We ran r²SCAN+D3(BJ) on V2S (P4/nmm) and found that its cell parameter a is 3.063 Å, its unit cell dimension c is 8.836 Å, its ρ is 5.367 g/cm3, its ⟨dNN⟩ is 2.396 Å and its average interlayer spacing is 8.836 Å.

We ran PET-MAD-S 1.6 (machine-learned potential) on Ge-site Zn in hexagonal LaRh6Ge3As (P-6m2, #187) (1 of 9 replaced) and found that its substitution energy E_sub is 0.9 eV.

When orthorhombic Ba4SeTe3 (Pmmm, #47) is calculated with r2SCAN, the cell parameter a is 4.913 Å, the lattice parameter b is 6.975 Å and the unit cell dimension c is 9.858 Å.

We ran PBEsol on Sc-site In (site 1 of 2) in monoclinic Sc6SnSe5 (C2/m, #12) (1 of 24 replaced) and found that its substitution energy E_sub is 2.7 eV.

We ran PBEsol on L12 VPt3 and found that its DOS within ~0.2 eV of EF is 1.069 states/eV per atom, its spin polarization near the Fermi level is 74.00 % and its largest atomic spin magnetic moment is 1.430 Bohr magnetons. Measurements on VPt3 (phase not stated) find an ordered moment of 1 μB (for V, 1.7 K, atomically ordered).

When PtNi6Zn2 (C2/m) is calculated with BEEF-vdW, the DOS within ~0.2 eV of EF is 1.151 states/eV per atom, the spin polarization near the Fermi level is -56.32 % and the largest atomic spin magnetic moment is 0.374 Bohr magnetons.

We ran HSE06 on the (3 1 1) surface plane of purple plague (AuAl2) (Fm-3m, #225) (thickness t = 9.1 Å) (remark: doubtful: it includes the strain energy of another functional's geometry) and found that its surface energy σ is 1.6 J/m².

We ran PBEsol on tetragonal Fr2MoOCl5 (I4mm, #107) (remark: without LO-TO splitting) and found that its highest-frequency Γ mode without LO–TO splitting is 951 cm⁻¹.